With harmonic transition-state theory on RPBE//rev-vdW-DF2, we obtain for the reaction CH₃CH(CH₃)OH* → CH₃C(CH₃)OH* + H* on Mo(110) with 1.1 toluene per nm² preadsorbed (lateral cell area: 1.75 nm²) (remark: any barrier to entering the layer is left out; may be too fast, as any rise to the separated fragments isn't counted) a decadic logarithm of the reactive sticking coefficient at 300 °C in the absence of blocking by the layer of -13.1.

Calculations on magnesium and tin co-doped GaN, hexagonal BN-like polymorph with planarity enforced, 16.7% and 16.7% of cation sites respectively (no applied stress, one SQS realization with cell contents Ga₃₂Mg₈Sn₈N₄₈) with r²SCAN+rVV10 (remark: not checked against measurements) yield an a of 3.410 Å and a c-axis lattice constant of 4.649 Å.

With DD-r²SCAN, we obtain for a B-on-N antisite (B(N)) in boron nitride (BN) in F4̄3m, No. 216 (μ_tot(q = +4) = 0 μB, μ_tot(q = +3) = 1 μB) (remark: one charge is never the lowest (negative U); an unsure charge correction; such values missed their lab check) a lattice relaxation energy in charge state +4, starting from the relaxed structure of charge state +3 of 1.79 eV, a Huang–Rhys factor on the q = +4 potential energy surface, starting from the q = +3 structure of 23, a ħΩ (charge +4, +4/+3 configuration coordinate) of 73 meV, a lattice relaxation energy in charge state +3, starting from the relaxed structure of charge state +4 of 1.80 eV, a Huang–Rhys factor on the q = +3 potential energy surface, starting from the q = +4 structure of 23 and a ħΩ (charge +3, +4/+3 configuration coordinate) of 76 meV.

Calculations on the complex formed by Hf at the Al position and Ti at the Al position (Hf(Al)–Ti(Al)) in aluminium nitride (AlN) (charge 0, spin 1, about C1 symmetry, nucleus: Hf with 4 N at 2.02 to 2.09 Å, part of the defect, 2.91 Å from the atom with the most spin) with HSE06 hybrid DFT (remark: hardly checked against measurements for such a metal; the isotropic part lacks core polarization) yield an isotropic hyperfine coupling constant of ¹⁷⁷Hf of 22.4 MHz and a ¹⁷⁷Hf dipolar HFC A_dip (A∥ = A_iso + 2A_dip) of 11.0 MHz.